Formula; Case; Theory; Length of the new In-As bond in the product [Å]; Length of the new C-Ga bond in the product [Å]
(111)A-oriented GaAs with a clean 2×2 surface; "reaction In(CH3)3(g) → In(CH3)2* + CH3* (dissociative adsorption; In(CH3)2 goes to the As atom and CH3 to the Ga atom) at two bonded surface atoms (bare Ga and bare As), in-plane supercell area 1.66 nm²"; r²SCAN+rVV10; 2.69; 1.98